First-principles data

TaMo (space group Fd$\bar{3}$m, no. 227), on the lattice of WMo; OFR2; density of states within about 0.2 eV of the Fermi energy: 0.646 states/eV per atom